Simulation summary

When CrFeYSi₂ (100) (space group I4̄m2) (slab thickness = 5.8 Å) is calculated with PBEsol+DMFT, the long-time d-shell moment in the paramagnet (maximum over sites) is 3.447 μB and the highest instantaneous on-site magnetic moment of the d electrons is 3.690 μB.
When HfZrNb2N4 (space group C2/m) is calculated with DFT-LDA, the mean density of states in a window of roughly ±0.4 eV centred on EF is 0.281 states/eV per atom.
When S substituting for Br in a sheet of RhTeBr (1 in 12) is calculated with r2SCAN+D3(BJ), the total spin magnetic moment of the cell is 1 μB and the largest on-site spin moment is 0.286 μB.
When a neutral Al-on-Ga antisite (site 3 of 3) in Al₃Ga₃InSb₇ (space group Imm2) (28-atom cell, μi = μi(pure element)) is calculated with HSE06 hybrid DFT (remark: doubtful: it includes the strain energy of another functional's geometry), the E_f is -0.09 eV.